HSE06 on r2SCAN+rVV10 geometries predicts that 2H-MoSe₂ (space group P63/mmc) with Cl replacing 2.08% of the Se atoms (6.7×10²⁰ cm⁻³) (bulk van der Waals crystal, ordered neutral dopants, lattice fixed at undoped-host r2SCAN+rVV10 values, 3m site, without spin-orbit coupling) (remark: not checked against measurements; another form is close in energy, and other methods may prefer it) has a ΔE_V on doping (host-core aligned) of -0.030 eV, an unfolded weight at the valence band edge E_v of 99 % and a chlorine character of the valence band edge of 0.2 %.